Simulation summary

At the r²SCAN on r²SCAN+rVV10 geometries level, a C atom (in C9H17N2O3Zr; bonded to 2 H, N and O) of the adsorbed product of the step O-Zr(C5H5)(NMe2)2* + O3 → O-Zr(C5H5)(NMe2)(NMeCH2-OOOH)* (earlier: ZrCp(NMe2)3 binds at O-H and loses NMe2 as HNMe2) on α-cristobalite SiO2(101) surface with 4.9 single silanol groups per nm² (θ = 0.61 nm⁻²) (remark: the product may have lower forms) shows a Bader charge of C (ground state) of 0.82 e, a Bader charge of C (with the core hole, counting its charge) of -0.31 e and an adsorbate's gain of Bader electrons with the core hole (which overstates the charge transfer) of 0.09.
At the r²SCAN on r²SCAN+rVV10 geometries level, a C atom (bonded to 3 H and Al) of intact adsorbed AlMe3 on bare NiSi (010) substrate (Pnma axes, b < a, c) (θ = 0.89 nm⁻²) (remark: the thin slab distorts; the surface is metastable, as it has a lower form; at best metastable, as a reacted form is lower) shows a Bader charge of C (ground state) of -0.68 e, a Bader charge of C (with the core hole, counting its charge) of -1.35 e and an adsorbate's gain of Bader electrons with the core hole (which overstates the charge transfer) of 0.44.
According to r²SCAN on r²SCAN+rVV10 geometries, a C atom (bonded to H and 2 C; one of 4 alike) of intact adsorbed benzotriazole on Mo(110)-(2×1)-O (θ = 1/2, 3-fold hollow sites) (θ = 0.89 nm⁻²) has a Bader charge of C (ground state) of 0.11 e, a Bader charge of C (with the core hole, counting its charge) of -1.24 e, an adsorbate's gain of Bader electrons with the core hole (which overstates the charge transfer) of 0.85 and a range of the initial-state C 1s shifts over the like atoms (highest less lowest) of 0.26 eV.
According to r²SCAN on r²SCAN+rVV10 geometries, a C atom (in CO; bonded to O, and to N and Si of the surface) of reacted CO (turned into CH2NO (with NH2 from the slab, on Si)) on β-Si3N4(0001) with 6.0 NH2 and 6.0 NH per nm² (coverage 0.67 per nm²) (remark: other products may be lower) has a Bader charge of C (ground state) of 0.90 e.
According to r²SCAN on r²SCAN+rVV10 geometries, a C atom (bonded to 3 H and C) of intact adsorbed butanal on bare Ru(0001) (coverage 0.99 per nm²) has a Bader charge of C (ground state) of 0.02 e.
According to r²SCAN on r²SCAN+rVV10 geometries, a C atom (in C7H9Ru; bonded to H, 2 C and Ru; one of 4 alike) of the adsorbed product of the step O-H* + Ru(EtCp)(dmpd) → O-Ru(EtCp)* + Hdmpd (dmpd = 2,4-dimethylpentadienyl) on HfO2(-111) (monoclinic, hydroxylated, 2.3 terminal OH nm⁻² + 2.3 bridging OH nm⁻²) (θ = 0.76 nm⁻²) (remark: the product may have lower forms) has a Bader charge of C (ground state) of -0.17 e, a Bader charge of C (with the core hole, counting its charge) of -1.21 e, an adsorbate's gain of Bader electrons with the core hole (which overstates the charge transfer) of 0.29 and a range of the initial-state C 1s shifts over the like atoms (highest less lowest) of 0.21 eV.
According to r²SCAN on r²SCAN+rVV10 geometries, a C atom (bonded to 2 H, O and C; one of 2 alike) of gaseous diethyl ether (Et2O) (one molecule in free space) has a Bader charge of C (ground state) of 0.52 e and a Bader charge of C (with the core hole, counting its charge) of -0.58 e.
According to r²SCAN on r²SCAN+rVV10 geometries, a C atom (in C5HF6O2; bonded to 3 F and C; one of 2 alike) of reacted hexafluoroacetylacetone (enol) (split into C5HF6O2 (on Al) and H (on O)) on bare (0001) surface of α-Al2O3 (θ = 0.73 nm⁻²) (remark: other products may be lower) has a Bader charge of C (ground state) of 1.88 e.
According to r²SCAN on r²SCAN+rVV10 geometries, a C atom (bonded to 2 Ru and 2 Al of the surface) of reacted CF (split into C (on Al and Ru) and F (on Al and Ru)) on bare RuAl(110) (coverage 1.00 per nm²) (remark: other products may be lower) has a Bader charge of C (ground state) of -0.83 e, a Bader charge of C (with the core hole, counting its charge) of -1.07 e and an adsorbate's gain of Bader electrons with the core hole (which overstates the charge transfer) of 1.24.
According to r²SCAN on r²SCAN+rVV10 geometries, a C atom (bonded to O and W; one of 5 alike) of intact adsorbed W(CO)6 on clean TiN(100) (θ = 0.86 nm⁻²) has a Bader charge of C (ground state) of 0.91 e and a range of the initial-state C 1s shifts over the like atoms (highest less lowest) of 0.21 eV.
According to r²SCAN on r²SCAN+rVV10 geometries, a C atom (in C10H10Ni; bonded to H, 2 C and Ni; one of 8 alike) of reacted NiCp2 (inserted into a surface Si-Si bond) on 2×1-reconstructed Si(100) slab with both atoms of every dimer singly H-terminated (θ = 0.85 nm⁻²) (remark: other products may be lower) has a Bader charge of C (ground state) of -0.22 e, a Bader charge of C (with the core hole, counting its charge) of -1.24 e, an adsorbate's gain of Bader electrons with the core hole (which overstates the charge transfer) of 0.22 and a range of the initial-state C 1s shifts over the like atoms (highest less lowest) of 0.45 eV.
At the r²SCAN on r²SCAN+rVV10 geometries level, a C atom (bonded to 3 H and N; one of 3 alike) of intact adsorbed NMe3 on clean NiAl(110) (θ = 1.08 nm⁻²) shows a Bader charge of C (ground state) of 0.27 e and a range of the initial-state C 1s shifts over the like atoms (highest less lowest) of 0.07 eV.
At the r²SCAN on r²SCAN+rVV10 geometries level, a C atom (bonded to H, 2 C and Hf; one of 10 alike) of gaseous bis(cyclopentadienyl)dimethylhafnium (HfCp2Me2) (one molecule in free space) shows a Bader charge of C (ground state) of -0.20 e, a Bader charge of C (with the core hole, counting its charge) of -1.28 e and a range of the initial-state C 1s shifts over the like atoms (highest less lowest) of 0.11 eV.
According to r²SCAN on r²SCAN+rVV10 geometries, a C atom (in C5H7O2; bonded to 3 H and C; C-C 1.53 Å) of reacted acetylacetone (enol) (split into C5H7O2 (on Al and N) and H (on N)) on clean AlN(10-10) (θ = 1.08 nm⁻²) (remark: other products may be lower) has a Bader charge of C (ground state) of 0.01 e, a Bader charge of C (with the core hole, counting its charge) of -1.10 e and an adsorbate's gain of Bader electrons with the core hole (which overstates the charge transfer) of 0.22.
According to DFT (r2SCAN), carbon interstitial migration in Cu (space group Fm-3m) (C in 6-fold Cu coordination at the rate-determining saddle point for three-dimensional diffusion) has a Bader charge of C of -0.86 e and a Bader volume of C of 8.6 Å³.
According to DFT (r2SCAN), a C_O-C_O pair in HfZrO4 (space group Pc) (polar orthorhombic phase, Hf and Zr in alternate (001) planes, charge 0, on the O site with 2 Hf at 2.12 to 2.24 Å and 2 Zr at 2.15 to 2.26 Å and the O site with 2 Hf at 2.13 to 2.25 Å and 2 Zr at 2.13 to 2.26 Å, atom: C with 1 C at 1.36 Å, 2 Zr at 2.18 to 2.21 Å and 2 Hf at 2.32 to 2.58 Å, part of the defect) has a Bader charge of C (ground state) of -1.02 e.